Calculated properties

According to r2SCAN with HSE06 band edges, a Li-on-Mg substitution (Li_Mg) in dolomite (CaMg(CO3)2) (remark: further charges may be stable) has a transition level above valence band (0/-1) of 1.88 eV and a transition level below conduction band (0/-1) of 5.33 eV.